{"formula": "Ba5In5O12", "sg": "P-1", "xc": "DFT (r2SCAN)", "Ba 5d partial density of states at the Fermi level per eV per Ba atom": 0.037, "In 5s partial density of states at the Fermi level per eV per In atom": 0.078, "In 5p partial density of states at the Fermi level per eV per In atom": 0.053, "O 2p partial density of states at the Fermi level per eV per O atom": 0.041}
{"formula": "tetragonal RhAgSn₄", "sg": "#140", "xc": "DFT (r2SCAN)", "Rh 4d partial density of states at the Fermi level per eV per Rh atom": 0.43, "Ag 4d partial density of states at the Fermi level per eV per Ag atom": 0.053, "Sn 5s partial density of states at the Fermi level per eV per Sn atom": 0.091, "Sn 5p partial density of states at the Fermi level per eV per Sn atom": 0.22}
{"formula": "hexagonal BaFe₂H₆", "sg": "#191", "xc": "DFT (r2SCAN)", "Ba 5d partial density of states at the Fermi level per eV per Ba atom": 0.19, "Fe 3d partial density of states at the Fermi level per eV per Fe atom": 0.50, "H 1s partial density of states at the Fermi level per eV per H atom": 0.026}
{"formula": "tetragonal VMn₂CoIr₂Ga₂", "sg": "#115", "xc": "DFT (r2SCAN)", "V 3d partial density of states at the Fermi level per eV per V atom": 0.69, "Mn 3d partial density of states at the Fermi level per eV per Mn atom": 0.35, "Co 3d partial density of states at the Fermi level per eV per Co atom": 0.51, "Ir 5d partial density of states at the Fermi level per eV per Ir atom": 0.45, "Ga 4s partial density of states at the Fermi level per eV per Ga atom": 0.029, "Ga 4p partial density of states at the Fermi level per eV per Ga atom": 0.16}
{"formula": "monoclinic CrTa₆C₃S₆", "sg": "#12", "xc": "DFT (r2SCAN)", "Cr 3d partial density of states at the Fermi level per eV per Cr atom": 0.70, "Ta 5d partial density of states at the Fermi level per eV per Ta atom": 0.38, "C 2p partial density of states at the Fermi level per eV per C atom": 0.054, "S 3p partial density of states at the Fermi level per eV per S atom": 0.12}
{"formula": "orthorhombic Mg₅Sn₂", "sg": "#63", "xc": "DFT (r2SCAN)", "Sn 5s partial density of states at the Fermi level per eV per Sn atom": 0.022, "Sn 5p partial density of states at the Fermi level per eV per Sn atom": 0.67}
{"formula": "Ba2YTi3O8", "sg": "P4/mmm", "xc": "r2SCAN+U", "Ba 5d partial density of states at the Fermi level per eV per Ba atom": 0.020, "Y 4d partial density of states at the Fermi level per eV per Y atom": 0.11, "Ti 3d partial density of states at the Fermi level per eV per Ti atom": 0.76, "O 2p partial density of states at the Fermi level per eV per O atom": 0.051}
{"formula": "orthorhombic LaCo₂GaC", "sg": "#63", "xc": "DFT (r2SCAN)", "La 5d partial density of states at the Fermi level per eV per La atom": 0.41, "La 4f partial density of states at the Fermi level per eV per La atom": 0.060, "Co 3d partial density of states at the Fermi level per eV per Co atom": 0.99, "Ga 4s partial density of states at the Fermi level per eV per Ga atom": 0.020, "Ga 4p partial density of states at the Fermi level per eV per Ga atom": 0.24, "C 2p partial density of states at the Fermi level per eV per C atom": 0.24}
{"formula": "orthorhombic ScPdAl₄", "sg": "#63", "xc": "DFT (r2SCAN)", "Sc 3d partial density of states at the Fermi level per eV per Sc atom": 0.64, "Pd 4d partial density of states at the Fermi level per eV per Pd atom": 0.094, "Al 3p partial density of states at the Fermi level per eV per Al atom": 0.18}
{"formula": "orthorhombic SrAu₅Si₂", "sg": "#71", "xc": "DFT (r2SCAN)", "Sr 4d partial density of states at the Fermi level per eV per Sr atom": 0.36, "Au 5d partial density of states at the Fermi level per eV per Au atom": 0.090, "Si 3p partial density of states at the Fermi level per eV per Si atom": 0.39}
{"formula": "BaPt2SnBi", "sg": "P21/m", "xc": "r2SCAN+rVV10", "Ba 5d partial density of states at the Fermi level per eV per Ba atom": 0.32, "Pt 5d partial density of states at the Fermi level per eV per Pt atom": 0.29, "Sn 5s partial density of states at the Fermi level per eV per Sn atom": 0.070, "Sn 5p partial density of states at the Fermi level per eV per Sn atom": 0.48, "Bi 6s partial density of states at the Fermi level per eV per Bi atom": 0.058, "Bi 6p partial density of states at the Fermi level per eV per Bi atom": 0.43}
{"formula": "tetragonal TaNbVRu", "sg": "#99", "xc": "DFT (r2SCAN)", "Ta 5d partial density of states at the Fermi level per eV per Ta atom": 0.25, "Nb 4d partial density of states at the Fermi level per eV per Nb atom": 0.32, "V 3d partial density of states at the Fermi level per eV per V atom": 0.78, "Ru 4d partial density of states at the Fermi level per eV per Ru atom": 0.33}
{"formula": "SrSnBi", "sg": "Cm", "xc": "r2SCAN+rVV10", "Sr 4d partial density of states at the Fermi level per eV per Sr atom": 0.14, "Sn 5s partial density of states at the Fermi level per eV per Sn atom": 0.012, "Sn 5p partial density of states at the Fermi level per eV per Sn atom": 0.28, "Bi 6s partial density of states at the Fermi level per eV per Bi atom": 0.016, "Bi 6p partial density of states at the Fermi level per eV per Bi atom": 0.22}
{"formula": "orthorhombic NbFeB", "sg": "#62", "xc": "DFT (r2SCAN)", "Nb 4d partial density of states at the Fermi level per eV per Nb atom": 0.31, "Fe 3d partial density of states at the Fermi level per eV per Fe atom": 0.38, "B 2p partial density of states at the Fermi level per eV per B atom": 0.093}
{"formula": "orthorhombic Ag₂Au₈Zn₃", "sg": "#65", "xc": "DFT (r2SCAN)", "Ag 4d partial density of states at the Fermi level per eV per Ag atom": 0.040, "Au 5d partial density of states at the Fermi level per eV per Au atom": 0.068, "Zn 3d partial density of states at the Fermi level per eV per Zn atom": 0.005}
{"formula": "monoclinic RbCoCrTe₃", "sg": "#11", "xc": "r2SCAN+rVV10", "Co 3d partial density of states at the Fermi level per eV per Co atom": 0.78, "Cr 3d partial density of states at the Fermi level per eV per Cr atom": 0.074, "Te 5s partial density of states at the Fermi level per eV per Te atom": 0.003, "Te 5p partial density of states at the Fermi level per eV per Te atom": 0.24}
{"formula": "Rh2Ir2Pt", "sg": "P-3m1", "xc": "DFT (r2SCAN)", "Rh 4d partial density of states at the Fermi level per eV per Rh atom": 1.78, "Ir 5d partial density of states at the Fermi level per eV per Ir atom": 1.22, "Pt 5d partial density of states at the Fermi level per eV per Pt atom": 1.21}
{"formula": "rhombohedral SnTe₂", "sg": "#166", "xc": "r2SCAN+rVV10", "Sn 5s partial density of states at the Fermi level per eV per Sn atom": 0.11, "Sn 5p partial density of states at the Fermi level per eV per Sn atom": 0.042, "Te 5s partial density of states at the Fermi level per eV per Te atom": 0.012, "Te 5p partial density of states at the Fermi level per eV per Te atom": 0.37}
{"formula": "orthorhombic TiV₃B₄", "sg": "#25", "xc": "DFT (r2SCAN)", "Ti 3d partial density of states at the Fermi level per eV per Ti atom": 0.43, "V 3d partial density of states at the Fermi level per eV per V atom": 0.58, "B 2p partial density of states at the Fermi level per eV per B atom": 0.038}
{"formula": "Y5Co2", "sg": "C2/c", "xc": "DFT (r2SCAN)", "Y 4d partial density of states at the Fermi level per eV per Y atom": 0.93, "Co 3d partial density of states at the Fermi level per eV per Co atom": 0.43}
{"formula": "Rh2MnIn", "sg": "P4/mmm", "xc": "DFT (r2SCAN)", "Rh 4d partial density of states at the Fermi level per eV per Rh atom": 0.29, "Mn 3d partial density of states at the Fermi level per eV per Mn atom": 0.22, "In 5s partial density of states at the Fermi level per eV per In atom": 0.010, "In 5p partial density of states at the Fermi level per eV per In atom": 0.13}
{"formula": "tetragonal Ba₂YCr₃O₈", "sg": "#123", "xc": "r2SCAN+U", "Ba 5d partial density of states at the Fermi level per eV per Ba atom": 0.032, "Y 4d partial density of states at the Fermi level per eV per Y atom": 0.054, "Cr 3d partial density of states at the Fermi level per eV per Cr atom": 0.29, "O 2p partial density of states at the Fermi level per eV per O atom": 0.074}
{"formula": "orthorhombic V₃Mo₂B₆", "sg": "#65", "xc": "DFT (r2SCAN)", "V 3d partial density of states at the Fermi level per eV per V atom": 1.15, "Mo 4d partial density of states at the Fermi level per eV per Mo atom": 0.70, "B 2p partial density of states at the Fermi level per eV per B atom": 0.082}
{"formula": "tetragonal La₂Ir₃ZnSb₄", "sg": "#115", "xc": "DFT (r2SCAN)", "La 5d partial density of states at the Fermi level per eV per La atom": 0.58, "La 4f partial density of states at the Fermi level per eV per La atom": 0.12, "Ir 5d partial density of states at the Fermi level per eV per Ir atom": 0.41, "Zn 3d partial density of states at the Fermi level per eV per Zn atom": 0.010, "Sb 5s partial density of states at the Fermi level per eV per Sb atom": 0.046, "Sb 5p partial density of states at the Fermi level per eV per Sb atom": 0.26}
{"formula": "V4Ru5Si", "sg": "P4/mmm", "xc": "DFT (r2SCAN)", "V 3d partial density of states at the Fermi level per eV per V atom": 1.47, "Ru 4d partial density of states at the Fermi level per eV per Ru atom": 0.49, "Si 3p partial density of states at the Fermi level per eV per Si atom": 0.069}
{"formula": "monoclinic Y₆BiSb₂Se₃", "sg": "#12", "xc": "r2SCAN+rVV10", "Y 4d partial density of states at the Fermi level per eV per Y atom": 0.62, "Bi 6s partial density of states at the Fermi level per eV per Bi atom": 0.004, "Bi 6p partial density of states at the Fermi level per eV per Bi atom": 0.14, "Sb 5s partial density of states at the Fermi level per eV per Sb atom": 0.004, "Sb 5p partial density of states at the Fermi level per eV per Sb atom": 0.11, "Se 4p partial density of states at the Fermi level per eV per Se atom": 0.062}
{"formula": "monoclinic CrSbSe₄", "sg": "#12", "xc": "r2SCAN+rVV10", "Cr 3d partial density of states at the Fermi level per eV per Cr atom": 0.11, "Sb 5s partial density of states at the Fermi level per eV per Sb atom": 0.041, "Sb 5p partial density of states at the Fermi level per eV per Sb atom": 0.020, "Se 4p partial density of states at the Fermi level per eV per Se atom": 0.23}
{"formula": "Y4Sb3", "sg": "I-43d", "xc": "r2SCAN+rVV10", "Y 4d partial density of states at the Fermi level per eV per Y atom": 0.93, "Sb 5s partial density of states at the Fermi level per eV per Sb atom": 0.007, "Sb 5p partial density of states at the Fermi level per eV per Sb atom": 0.073}
{"formula": "ScAg4In", "sg": "P6/mmm", "xc": "DFT (r2SCAN)", "Sc 3d partial density of states at the Fermi level per eV per Sc atom": 1.53, "Ag 4d partial density of states at the Fermi level per eV per Ag atom": 0.069, "In 5s partial density of states at the Fermi level per eV per In atom": 0.043, "In 5p partial density of states at the Fermi level per eV per In atom": 0.71}
{"formula": "tetragonal ScZr₂Pd₉", "sg": "#123", "xc": "DFT (r2SCAN)", "Sc 3d partial density of states at the Fermi level per eV per Sc atom": 0.13, "Zr 4d partial density of states at the Fermi level per eV per Zr atom": 0.19, "Pd 4d partial density of states at the Fermi level per eV per Pd atom": 0.022}
{"formula": "monoclinic Y₈RuGa₂", "sg": "#12", "xc": "DFT (r2SCAN)", "Y 4d partial density of states at the Fermi level per eV per Y atom": 0.71, "Ru 4d partial density of states at the Fermi level per eV per Ru atom": 0.30, "Ga 4s partial density of states at the Fermi level per eV per Ga atom": 0.014, "Ga 4p partial density of states at the Fermi level per eV per Ga atom": 0.24}
{"formula": "rhombohedral Pt₃Ag₂", "sg": "#166", "xc": "DFT (r2SCAN)", "Pt 5d partial density of states at the Fermi level per eV per Pt atom": 1.02, "Ag 4d partial density of states at the Fermi level per eV per Ag atom": 0.10}